Computed values

Sc3Zr3FeTe2 (P-62m, #189); r²SCAN; Sc 3d contribution to N(EF) in states per eV per Sc atom: 1.00; Zr 4d contribution to N(EF) in states per eV per Zr atom: 1.28; Fe 3d contribution to N(EF) in states per eV per Fe atom: 1.35; Te 5s contribution to N(EF) in states per eV per Te atom: 0.005; Te 5p contribution to N(EF) in states per eV per Te atom: 0.079
Sc6P2S3 (C2/m); r²SCAN; Sc 3d contribution to N(EF) in states per eV per Sc atom: 0.73; P 3p contribution to N(EF) in states per eV per P atom: 0.070; S 3p contribution to N(EF) in states per eV per S atom: 0.041
ScCuAu (I4mm, #107); r²SCAN; Sc 3d contribution to N(EF) in states per eV per Sc atom: 0.49; Cu 3d contribution to N(EF) in states per eV per Cu atom: 0.029; Au 5d contribution to N(EF) in states per eV per Au atom: 0.037
Zr11Ni4Au9 (Cmmm, #65); r²SCAN; Zr 4d contribution to N(EF) in states per eV per Zr atom: 0.68; Ni 3d contribution to N(EF) in states per eV per Ni atom: 0.23; Au 5d contribution to N(EF) in states per eV per Au atom: 0.083
La8NiSn2 (C2/m, #12); r²SCAN; La 5d contribution to N(EF) in states per eV per La atom: 0.86; La 4f contribution to N(EF) in states per eV per La atom: 0.096; Ni 3d contribution to N(EF) in states per eV per Ni atom: 0.31; Sn 5s contribution to N(EF) in states per eV per Sn atom: 0.021; Sn 5p contribution to N(EF) in states per eV per Sn atom: 0.17
HoInTe2 (R-3m); r2SCAN+rVV10; Ho 5d contribution to N(EF) in states per eV per Ho atom: 0.056; In 5s contribution to N(EF) in states per eV per In atom: 0.001; In 5p contribution to N(EF) in states per eV per In atom: 0.001; Te 5s contribution to N(EF) in states per eV per Te atom: 0.00; Te 5p contribution to N(EF) in states per eV per Te atom: 0.003
LaYSc3 (C2/m, #12); r²SCAN; La 5d contribution to N(EF) in states per eV per La atom: 1.10; La 4f contribution to N(EF) in states per eV per La atom: 0.19; Y 4d contribution to N(EF) in states per eV per Y atom: 0.99; Sc 3d contribution to N(EF) in states per eV per Sc atom: 1.33
NbRhTe5 (Cmcm, #63); r2SCAN+rVV10; Rh 4d contribution to N(EF) in states per eV per Rh atom: 0.35; Nb 4d contribution to N(EF) in states per eV per Nb atom: 0.40; Te 5s contribution to N(EF) in states per eV per Te atom: 0.010; Te 5p contribution to N(EF) in states per eV per Te atom: 0.37